Computed values

Task: estimate the DFT (PBEsol) result for orthorhombic Cu₂PtNiSr₄P₄ (space group Imm2, no. 44) (-2% biaxial strain in the (001) plane).
Answer: average DOS within approximately ±0.4 eV of the Fermi level 0.343 states/eV per atom, strain energy 7.843 meV atom⁻¹ and mean in-plane stress σ∥ (positive = tensile) -3.136 GPa

Q: What does DFT (PBEsol) give for cubic CuNi₄Ta (space group F-43m, no. 216)?
A: The atomic volume is 11.6 A^3/atom.

Task: estimate the WC result for monoclinic cadmium metastannate (space group P2₁/m, no. 11) (-0.75% uniaxial strain along [010]).
Answer: strain energy 0.434 meV atom⁻¹ and σ_uniaxial (tensile > 0) -1.188 GPa

Q: What does PET-OMat-S (machine-learned potential) give for rhombohedral Cu₂PdCa (space group R3m, no. 160)?
A: The elastic constant C44 is 14.73 GPa, the Voigt-Reuss-Hill Poisson ratio ν_VRH is 0.289, the isotropic aggregate VP is 3.809 km/s, the aggregate shear-wave velocity VS is 2.075 km/s and the Debye temperature from elastic wave velocities is 257.9 K.

Task: estimate the LAK result for monoclinic ordered Ga₀.₅Al₀.₅BN₂ (space group Cm, no. 8).
Answer: effective mass of electrons 0.72 m₀

Q: What does DFT (PBEsol) give for cubic MnTiBa₂O₆ (space group Fm-3m, no. 225) (remark: not the ground state)?
A: The formation energy from the elements is -2.77 eV/atom.

Task: estimate the LMBJ result for rhombohedral AlIn₂Y₂N₅ (space group R-3m, no. 166).
Answer: mh* (harmonic average over directions) 0.731 m₀

Q: What does Hartree-Fock give for monoclinic ordered Cs₀.₅Rb₀.₅TlHgS₂ (space group P2, no. 3) (+0.5% biaxial strain in the (001) plane)?
A: The theoretical band gap is 7.23 eV.

Q: What does DFT (PBEsol) give for monoclinic HgCu₂SiSTeSe₂ (space group Cm, no. 8)?
A: The formation energy from the elements is -0.26 eV/atom.

Task: estimate the DFT (PBEsol) result for orthorhombic Cu₂CaO₃ (space group Pmmn, no. 59).
Answer: atomic volume 12.1 A^3/atom

Q: What does DFT-LDA give for tetragonal SnAu₂Mg (space group P4/mmm, no. 123)?
A: The atomic volume is 18.3 A^3/atom.

Q: What does DFT (PBEsol) give for orthorhombic Cu₂AuZr (space group Pmm2, no. 25) (on the lattice of ZrAuAg2)?
A: The electrical resistivity at 300 K is 37.4 μΩ·cm.

Q: What does DFT (PBEsol) give for Hg5Zn2Se7 (space group I-4m2)?
A: The lowest ω_opt(Γ) (< 0 if imaginary) is 17.19 cm^-1, the mean phonon thermal conductivity κph at a temperature of 300 K is 1.170 W m-1 K-1, the in-plane (⊥ c) lattice thermal conductivity at 300 K is 1.348 W m-1 K-1 and the κl,avg (300 K, no isotope scattering) is 1.176 W m-1 K-1.

Q: What does SevenNet-l3i5+D3(BJ) (machine-learned potential) give for KSr2AsO (space group P4/mmm)?
A: The bulk modulus B0 is 46 GPa.

Task: estimate the r2SCAN meta-GGA result for SrCaO2 (space group I41/amd) (+1.5% uniaxial strain along [110]).
Answer: strain energy 1.721 meV atom⁻¹ and σ_uniaxial (tensile > 0) 2.357 GPa

Task: estimate the DFT (PBEsol) result for hexagonal Co₃ZnGe₂ (space group P6/mmm, no. 191) (remark: without LO-TO splitting).
Answer: highest Γ-point phonon frequency 333 cm^-1

Q: What does GFN1-xTB (tight binding) give for cubic AlCu₇ (space group Fm-3m, no. 225)?
A: The atomic volume is 14.4 A^3/atom.

Q: What does r2SCAN meta-GGA give for orthorhombic Al₆PAs₅ (space group C222, no. 21) (-1.5% biaxial strain in the (001) plane) (remark: without LO-TO splitting)?
A: The highest Γ-point phonon frequency is 429 cm^-1.

Q: What does r2SCAN meta-GGA give for monoclinic BiLaNa₂Se₄ (space group P2/m, no. 10)?
A: The mean high-frequency relative permittivity is 6.887 and the static refractive index n(0) averaged over directions is 2.624.

Q: What does vdW-DF2 give for monoclinic TiHf₂N₂ (space group C2/m, no. 12)?
A: The atomic volume is 13.8 A^3/atom.

Q: What does DFT (PBEsol) give for rhombohedral ordered Si₀.₇₅Ge₀.₂₅O₂ (space group R-3, no. 148)?
A: The lowest ω_opt(Γ) (< 0 if imaginary) is 161.5 cm^-1 and the in-plane (⊥ c) lattice thermal conductivity at 300 K is 13.78 W m-1 K-1.

Q: What does DFT (PBEsol) give for hexagonal disodium peroxide (space group P-6m2, no. 187)?
A: The theoretical direct band gap is 1.833 eV.

Q: What does PET-OMat-S (machine-learned potential) give for trigonal Mo₂ZrSiC₄ (space group P3m1, no. 156) (-0.5% biaxial strain in the (10-10) plane)?
A: The lowest ω_opt(Γ) (< 0 if imaginary) is 89.09 cm^-1.

Task: estimate the r2SCAN meta-GGA result for cubic Zn₃BeTe₄ (space group P-43m, no. 215) (+3% biaxial strain in the (001) plane).
Answer: ρ 5.350 g/cm3, average distance from each atom to its closest neighbor 2.570 Å, smallest first-neighbour distance of beryllium 2.513 Å, longest Be–X distance (X = first-shell neighbor) 2.513 Å and relative change in the (001) interplanar spacing -3.123 %